Computed values

With r2SCAN+SOC, we obtain for marcasite-type FeP2 (#58) (remark: The undoped crystal's own electrons and holes change the coefficient by 10 μV/K or more up to 10¹⁹ per cm³ at 600 K and up to 10²⁰ at 900 K, and the second set's often at heavier doping and lower temperature too. Those values, of which some even have their sign reversed, hang on the gap, and on giving electrons and holes the same relaxation time. r2SCAN usually makes a gap too narrow. HSE06 gives these bands a gap of 1.54 eV) an intrinsic electrical conductivity divided by the relaxation time at 600 K of 0.028 ×10¹⁸ per Ω m s and an intrinsic electrical conductivity divided by the relaxation time at 900 K of 0.45 ×10¹⁸ per Ω m s.
Calculations on hexagonal intermetallic ScZnSn (#194) with PBEsol+SOC yield an unscreened plasma energy ħω_pl of 2.6 eV, an rms electron speed at EF of 0.51 ×10⁶ m/s, a DOS at EF summed over both spin channels of 0.20 per eV per atom, an electron–phonon coupling constant λ of 0.13, an electron–phonon transport coupling constant λtr of 0.14 and a phonon energy at which the cumulative transport electron-phonon coupling reaches half its total of 18 meV.
Calculations on AcTiAsO2 (Cmcm) (at 600 K) with r²SCAN (remark: metallic, and in good metals electrons carry most of the heat; the lattice part leaves out scattering by electrons, so may be too high) yield a lattice thermal conductivity (κl) along [100] of 1.8 W/(m·K), a b-direction phonon thermal conductivity kph of 1.6 W/(m·K) and a LTC along the c-axis of 1.8 W/(m·K).
Calculations on the Hg 4f core level of HgCd7Te8 (F-43m) (reference: mercury, in space group 166) with r²SCAN yield a core-level binding energy referenced to the VBM of 99.69 eV, a XPS chemical shift of -0.21 eV, an initial-state component of the XPS chemical shift of -0.75 eV and a final-state contribution to the core-level shift of 0.54 eV.